First-principles data

β-N₄Si₃ [No. 176], Nᵢ, in its lowest form at each charge; r2SCAN (remark: not checked against measurements); algebraically smallest eigenvalue of P_ij, the elastic dipole tensor, in the -1 charge state with E_F at the valence-band edge (positive if the crystal expands) 0.3 eV; intermediate principal value of the elastic dipole tensor (positive = expansive) for charge state -1, Fermi level at the VBM 13.0 eV; largest principal elastic dipole component, q = -1, Fermi level referenced to and set at the VBM (positive sign for lattice dilation) 22.5 eV
wurtzite AlN, Cᵢ, charge -2; r2SCAN; d_NN(C–N) 1.54 angstrom; radial force constant of the shortest C–N pair 18.8 eV/Å²; d_NN(C–Al) 1.80 angstrom; radial force constant of the shortest C–Al pair 22.2 eV/Å²; distance from C to each of its 2nd to 3rd closest Al neighbors 1.92 angstrom; k_stretch(C–Al) for the 2nd–3rd closest Al atoms to C 10.7 eV/Å²
In-Ga-Zn oxide (amorphous, 3:2:1 metal atomic ratio), Ga atom (bonded to 4 O; 3.20 Å from the defect) at an O vacancy holding two H (charge +2; as one H on metal and a hydroxyl; the missing O was bonded to 2 In and 1 Zn; nearest metals In at 1.9 Å, Zn at 2.3 Å, In at 2.6 Å, Ga at 2.9 Å and Ga at 3.3 Å); r2SCAN (remark: such values missed their lab check; a learned potential made the glass); ⁷¹Ga quadrupole coupling C_Q (eQV_zz/h) -11.3 MHz; quadrupole asymmetry parameter η 0.61
gas-phase ligand exchange Rh(acac)3 + AlH3 → RhH(acac)2 + AlH2(acac), acac: acetylacetonate; ωB97M-V//ωB97X-D3(BJ); quantum tunnelling correction factor at 100 °C from the Eckart model for the highest transition state 1.1; quantum tunnelling correction factor at 200 °C from the Eckart model for the highest transition state 1; quantum tunnelling correction factor at 300 °C from the Eckart model for the highest transition state 1; quantum tunnelling correction factor at 400 °C from the Eckart model for the highest transition state 1
zinc-blende AlAs [F-43m], Mo on Al's site, charge +1, 2 unpaired electrons, no free-carrier scattering; PBEsol (partly with r²SCAN force constants) + T-matrix and Boltzmann transport (remark: the same calculation in r2SCAN missed its lab check on dopants that give free carriers; the defect's scattering is probably a little low; leaves out scattering by the defect's spin or reorientation); threshold defect concentration (10% decrease in lattice thermal conductivity κ_lat, 300 K) 5.7e+18 per cm³; threshold defect concentration (50% decrease in lattice thermal conductivity κ_lat, 300 K) 8.2e+19 per cm³
gas-phase dissociation PhNHMe → C7H8N (SMILES C[N]c1ccccc1) + H, parent molecule: N-methylaniline; r²SCAN-D4//ωB97X-D3(BJ) (remark: not checked against measurements); bond strength (BDE, 0 K) 3.56 eV
interstitial hydrogen close to the interface of m-HfO₂(001) with amorphous SiO₂, 0.9 Å into the amorphous SiO2 from interface 1, bonded to 1 O at charge +1, bonded to 1 Si at charge -1; HSE06 (remark: one site in one model; this method missed its lab check); (+1/-1) charge transition level above the VBM of monoclinic HfO₂ 4.34 eV; E_CBM(monoclinic HfO₂) − ε(+1/-1) 1.34 eV; (+1/-1) charge transition level above the VBM of amorphous SiO₂ 4.88 eV; separation between the amorphous SiO₂ conduction-band edge and the +1/-1 trap level, E_C − E_t 2.59 eV
post-reaction complex of the abstraction NbBr₅ + SiCl₃ → NbBr₄ + SiBrCl₃ in the gas phase, doublet; ωB97M-V//ωB97X-D3(BJ) (remark: not checked against measurements); enthalpy relative to the separated reactants at 298 K -191.0 kJ mol⁻¹
pristine Si(001)(2×1), band of the rock of GeH3 bonded to Si (mixed with the motion of the slab's own bonds; 2 modes per cell) at the reacting site after the step GeH4(g) → GeH3* + H* (at the two atoms of one dimer (bare Si and bare Si)), 2.4 nm² cell; rev-vdW-DF2 (remark: the product may have lower forms); intensity-weighted harmonic frequency ΣI_iω_i/ΣI_i 458 cm^-1
amorphous indium-gallium oxide (1:5 In:Ga), O atom (bonded to 1 In and 2 Ga; 3.41 Å from the defect) at an O vacancy holding two H (charge +2; as one H on metal and a hydroxyl; the missing O was bonded to 3 Ga; nearest metals Ga at 2.0 Å, Ga at 2.2 Å, Ga at 2.6 Å, Ga at 3.2 Å and Ga at 3.4 Å); LAK on r²SCAN geometries (remark: such values missed their lab check; a learned potential made the glass); oxygen-17 quadrupolar coupling C_Q 5.48 MHz
reaction CNH* → NH* + C* on Sc/Si-terminated ScSi(010) (axes c < a < b); r²SCAN+rVV10//rev-vdW-DF2 (remark: not checked against measurements; the program warned about an electronic state); reaction energy with each species adsorbed separately 0.39 eV
amorphous SiO2 with 4.1 OH per nm², band of the bend of OH bonded to Hf and Si (one mode per cell) at the reacting site after the step O-H* + HfCl4 → O-HfCl3* + HCl, 1.5 nm² cell; r²SCAN+rVV10 (remark: not checked against measurements; one small patch, and a learned potential made the glass; the product may have lower forms); IR intensity per cell from the dynamic dipole normal to the surface 89 km/mol
gas-phase negative ion formation via e⁻ + SnH(OH)₂ → Sn(OH)₂ + H⁻; r²SCAN-D4//ωB97X-D3(BJ) (remark: not checked against measurements); thermochemical threshold E_th(0 K) 0.34 eV
the reaction cyclo[C(CH2CH3)(O)CHCHCHCH]* → (EtCp)* + O* on Ir(111); rev-vdW-DF2 (remark: not checked against measurements); reaction energy with each species adsorbed separately -0.42 eV
gas-phase dissociative ionization e⁻ + InCl3(OMe2) → InCl3⁺ + Me2O + 2 e⁻; r²SCAN-D4//ωB97X-D3(BJ) (remark: not checked against measurements); thermochemical threshold E_th(0 K) 11.80 eV
a free-standing (110) film of 4 cation layers cut from tetragonal (P42/nmc) HfO2, indexed on a 3.6 × 3.6 × 5.2 Å cell, with 2 × (O replaced by 2 F) on each face per 26 Å² cell; r²SCAN+rVV10 (remark: not checked against measurements; the film left that phase as it relaxed, and what it became depends on the search); surface relaxation of the metal-layer spacing d_1,2 compared with the bulk crystal (first layer outermost, mean of both surfaces) 11.9 %; surface relaxation of the metal-layer spacing d_2,3 compared with the bulk crystal (first layer outermost, mean of both surfaces) -8.1 %
the gas-phase ligand exchange Ga(CH3)3 + SiH2Cl2 → Ga(CH3)2Cl + SiH2ClCH3; PBE0-D3(BJ)//ωB97X-D3(BJ) (remark: not checked against measurements); molar reaction enthalpy Δ_rH at T = 298 K -66.2 kJ mol⁻¹
diamond-cubic Ge [No. 227], Beᵢ, in the lowest form on its migration path; r2SCAN (remark: this method missed its lab check); algebraically smallest eigenvalue of P_ij, the elastic dipole tensor, in the +2 charge state with E_F at the valence-band edge (positive if the crystal expands) 4.6 eV; intermediate principal value of the elastic dipole tensor (positive = expansive) for charge state +2, Fermi level at the VBM 4.6 eV; largest principal elastic dipole component, q = +2, Fermi level referenced to and set at the VBM (positive sign for lattice dilation) 7.9 eV
(2×2)-O/Ru(0001) (0.25 ML, hcp hollow), Cl atom (in Cl4Si2; bonded to Si; one of 2 alike) of reacted Si2Cl6 (split into Cl4Si2 (on O and Ru) and 2 × Cl (on Ru)), coverage 0.99 per nm²; RPBE ΔSCF on r²SCAN+rVV10 geometries (remark: not checked against measurements; other products may be lower); Cl 2p3/2 binding energy shift relative to Cl bonded to Si in gas-phase Si₂Cl₆ (work function of the adsorbate-free surface added) -2.56 eV
bare (110) face of molybdenum, reaction MoCl5 → MoCl4* + Cl* at a full inhibitor layer of isopropanol (bound by iPrOH → C3H7O* + ½ H2; 3.9 per nm²), 1.54 nm² cell, gas at 10 Pa; transition-state theory on optB88-vdW//r²SCAN+rVV10 (remark: not checked against measurements; other bonds change too; the inhibitors move aside, over an unknown barrier; the product can fall back, so it assumes a further step that takes 1 s; with estimated vibrations); log10 of the site-normalized net reaction rate in s⁻¹ at 250 °C, with competing channels neglected 2.2; log10 of the site-normalized net reaction rate in s⁻¹ at 400 °C, with competing channels neglected 1.7; log10 of the site-normalized net reaction rate in s⁻¹ at 550 °C, with competing channels neglected 1.4
low-density a-InGaZnO₄ (ρ = 4.75 g/cm³), O atom (bonded to 2 In, 1 Ga and 1 Zn at 1.88 to 2.45 Å), defect-free, quenched sample 6; r²SCAN with semicore states (remark: such values missed their lab check; a learned potential made the glass); oxygen-17 quadrupolar coupling C_Q -4.34 MHz
an isolated pair of neutral Al and In atoms, lowest electronic state found, relative to the separate atoms; scalar-relativistic LDA (remark: not checked against measurements); interaction potential at an internuclear distance of 0.5 Å 1193.7 eV; interaction potential at an internuclear distance of 0.6 Å 687.0 eV; interaction potential at an internuclear distance of 0.7 Å 424.3 eV; interaction potential at an internuclear distance of 0.8 Å 270.0 eV; interaction potential at an internuclear distance of 0.9 Å 167.3 eV; interaction potential at an internuclear distance of 1 Å 104.5 eV
a 3-atom Ti cluster on bare TiC(100), lowest form found, unreacted with the surface; r²SCAN+rVV10 (remark: this method missed its lab check); E_b = [n E_adatom/slab − E_cluster/slab − (n − 1) E_slab]/n 0.29 eV; E_(N−1) + E_1 − E_N (adsorbed clusters and isolated adatom) 0.62 eV; energy per metal atom referenced to the bulk phase of the metal 0.81 eV; average binding energy per atom of the supported cluster, free-atom reference (positive = bound) 4.07 eV
polar orthorhombic (Pca21) ZrO₂ with Gd on 3.12% of the cation sites and Ta on 3.12% of the cation sites, stress-free, one quasi-random Zr30GdTaO64 cell, single domain, axis 1 the long one and 3 along the polarization as counted from fluorite; r²SCAN+rVV10 (remark: not checked against measurements); piezoelectric constant e33 -1.73 C/m²; piezoelectric constant e31 -1.81 C/m²; piezoelectric constant e32 -1.92 C/m²; piezoelectric constant e15 -0.26 C/m²; piezoelectric constant e24 0.75 C/m²
amorphous indium-zinc oxide (1:1 In:Zn), Zn atom (bonded to 5 O; 3.86 Å from the defect) at an O vacancy (charge 0; the missing O was bonded to 1 In and 3 Zn; nearest metals In at 1.5 Å, Zn at 1.7 Å, Zn at 2.4 Å, Zn at 2.4 Å and In at 3.4 Å); r2SCAN (remark: such values missed their lab check; a learned potential made the glass); C_Q(⁶⁷Zn) 21.0 MHz; quadrupole asymmetry parameter η 0.83
gaseous LaCp2(NMe2); PBE0-D3(BJ); magnitude of the dipole moment 2.04 D; highest occupied molecular orbital (HOMO) energy -5.61 eV; calculated HOMO-LUMO energy gap 4.40 eV; E_ZPE 648.4 kJ mol⁻¹; standard entropy S° at 298 K 526 J/(mol K); harmonic IR peak position of the most intense band 781 cm^-1
Sc-doped monoclinic Hf₀.₂₅Zr₀.₇₅O₂ (P21/c) with Sc on 6.25% of cation sites and charge-compensating vacancies on 1.56% of O sites, stress-free, one quasi-random Zr23Hf7Sc2O63 cell; HSE06 (remark: not checked against measurements); calculated bandgap (counting any defect levels) 5.15 eV
adsorbed PH₃ on Ni–Si-terminated NiSi(010) (lattice constants ordered b < a < c); RPBE//rev-vdW-DF2 (remark: the same calculation in rev-vdW-DF2 missed its lab check on binding energies); harmonic free energy of adsorption at 10 Pa and 200 °C 0.67 eV; harmonic free energy of adsorption at 10 Pa and 300 °C 0.89 eV; harmonic free energy of adsorption at 10 Pa and 400 °C 1.12 eV
the gas-phase ion-pair formation e⁻ + SiH2(NEt2) → SiH(NEt2)⁺ + H⁻ + e⁻; CCSD(T)//ωB97X-D3(BJ) (remark: not checked against measurements); thermochemical threshold E_th(0 K) 9.24 eV
In-Ga-Zn oxide (amorphous, 2:3:1 metal atomic ratio), In atom (neighbours O at 2.07, 2.09, 2.18 and 2.27 Å; H at 1.79 Å; nearest metal Ga at 3.04 Å; 1.79 Å from the defect) at interstitial H (charge -1; as H on metal; nearest metals In at 1.8 Å, In at 2.1 Å, Ga at 2.9 Å, In at 3.0 Å and Ga at 3.4 Å); LAK on r²SCAN geometries (remark: such values missed their lab check, which had only other elements; a learned potential made the glass; usually not the lowest form at this charge); ¹¹⁵In NMR quadrupolar coupling parameter C_Q 348 MHz; quadrupole asymmetry parameter η 0.34
gaseous RhF(CO)3, name: tricarbonylfluororhodium; binary-encounter-Bethe (BEB) theory on Hartree-Fock orbitals with an ωB97M-V threshold (remark: not checked against measurements; Hartree-Fock's electronic state may differ from DFT's); 10 eV total electron ionisation (EI) cross-section 0.0762 Å²; 12 eV total electron ionisation (EI) cross-section 0.309 Å²; 15 eV total electron ionisation (EI) cross-section 1.03 Å²; 20 eV total electron ionisation (EI) cross-section 2.80 Å²; 30 eV total electron ionisation (EI) cross-section 6.86 Å²; 50 eV total electron ionisation (EI) cross-section 11.0 Å²
dissociation of adsorbed Al(C₂H₅)Cl into Al(C₂H₅)* and Cl* on Al-terminated θ-CuAl₂(001); harmonic transition-state theory on rev-vdW-DF2 (remark: this method missed its lab check on barriers); log10 of the forward rate constant in s⁻¹ at 200 °C 8.6; log10 of the forward rate constant in s⁻¹ at 300 °C 9.4; log10 of the forward rate constant in s⁻¹ at 400 °C 9.9; log₁₀(k_−1/s⁻¹), reverse step, per site with θ = 1 for each reacting adsorbate, T = 300 °C 10.5